{"formula": "fluorinated monoclinic HfO2(-111), with 18.3 F per nm², after adding 3.1 HF per nm²", "case": "one impact of a neutral 25 eV Ar atom, incident along the normal, aimed at a point 0.1 Å from the highest Hf atom, on a line that passes 0.82 Å from F 1.7 Å above the top and 0.10 Å from Hf at the top, slab at 0 K", "xc": "RPBE on r2SCAN geometries", "remark": "not checked against measurements; a longer run might end differently; one trajectory, not a mean", "lasting change in total energy on going from the undisturbed target and free incident particle to the relaxed target plus any departed particles at rest [eV]": 0.96}
{"formula": "clean Mo(110)", "case": "one impact of a neutral 5 eV F atom, incident along the normal, on a line that passes 0.87 Å from Mo at the top and 0.84 Å from Mo 2.1 Å below the top, slab at 0 K", "xc": "RPBE on r2SCAN geometries", "remark": "not checked against measurements; one trajectory, not a mean", "net energy change after the F impact: relaxed slab with the F plus whatever left it at rest, minus pristine slab plus free F [eV]": -4.48}
{"formula": "Si(100)-(2×1), with one F on each dimer atom", "case": "one impact of a neutral 25 eV F atom, incident along the normal, aimed at a point 0.1 Å from the highest Si atom, on a line that passes 0.59 Å from F 1.5 Å above the top and 0.10 Å from Si at the top, slab at 0 K", "xc": "RPBE on r2SCAN geometries", "remark": "not checked against measurements; one trajectory, not a mean", "net energy change after the F impact: relaxed slab with the F plus whatever left it at rest, minus pristine slab plus free F [eV]": -3.44}
{"formula": "adsorbate-free amorphous Al2O3", "case": "one impact of a neutral 25 eV Ar atom, incident along the normal, on a line that passes 0.83 Å from O 1.5 Å below the top and 1.21 Å from Al 1.9 Å below the top, slab at 0 K", "xc": "r²SCAN", "remark": "not checked against measurements; one trajectory, not a mean; a learned potential made the glass", "lasting change in total energy on going from the undisturbed target and free incident particle to the relaxed target plus any departed particles at rest [eV]": 1.38}
{"formula": "clean TiN(100) surface", "case": "one impact of a neutral 5 eV Cl atom, incident along the normal, aimed at a point 0.1 Å from the highest Ti atom, on a line that passes 0.10 Å from Ti 0.2 Å below the top and 0.10 Å from N 2.2 Å below the top, slab at 0 K", "xc": "RPBE on r2SCAN geometries", "remark": "not checked against measurements; one trajectory, not a mean", "net energy change after the Cl impact: relaxed slab with the Cl plus whatever left it at rest, minus pristine slab plus free Cl [eV]": -3.57}
{"formula": "reconstructed a-SiO2 surface with F", "case": "one impact of a neutral 25 eV Ar atom, incident along the normal, aimed at a point 0.1 Å from the highest Si atom, on a line that passes 0.89 Å from F 0.8 Å above the top and 0.10 Å from Si 0.4 Å below the top, slab at 0 K", "xc": "r²SCAN", "remark": "not checked against measurements; one trajectory, not a mean; a learned potential made the glass", "lasting change in total energy on going from the undisturbed target and free incident particle to the relaxed target plus any departed particles at rest [eV]": 3.40}